crystal & symmetry & theory & total magnetic moment per atom [μ_B/atom] \\
\hline
MnIr8 & I4/mmm & r2SCAN & 0.14 \\
Sr$_3$Hf$_2$O$_7$ & Ccce & r2SCAN & 0.00 \\